Computed values

According to DFT-r2SCAN, YbFeGe(010) surface (C2/m, monoclinic) (8.2 Å film) (remark: doubtful) has a surface energy σ of 1.4 J m-2.
At the DFT (LDA) level, MgYAl4(10-10) surface (P-3m1, trigonal) (14.3 Å film) (remark: doubtful: it includes the strain energy of another functional's geometry) shows a surface energy σ of 1.3 J m-2.